OH-terminated α-cristobalite SiO₂(101) bearing 4.9 single Si–OH groups per square nanometer, surface O atom (bonded to Si, and to Si of the adsorbate; level with the adsorbate-free surface's top heavy atom) beside the adsorbed product of the step O-H* + SiMe2(NMe2)2 → O-SiMe2(NMe2)* + HNMe2, coverage 0.61 per nm²; r2SCAN ΔSCF on r2SCAN+rVV10 geometries (remark: its lab check passed, but had no case like this; the product may have lower forms); O 1s XPS peak position on a binding-energy scale zeroed at the adsorbate-free surface's vacuum level and calibrated with one measured line 537.68 eV; EB(O 1s) − EB(substrate O 1s) -0.29 eV; initial-state component of the O 1s binding energy shift with respect to the substrate line -0.23 eV; final-state relaxation term in BE(O 1s) − BE(substrate O 1s) -0.06 eV